First-principles data

When V_O–H complex near the a-HfO2/a-InGa3Zn2O8 interface (d_int = 0.7 Å (in a-InGa3Zn2O8, from interface #1)) is calculated with r²SCAN (remark: one site in one model; shallow levels aren't counted; the passivant doesn't stay bonded at the defect; its depth differs with its charge), the stable charge across the gap of amorphous InGa3Zn2O8 is 3 e.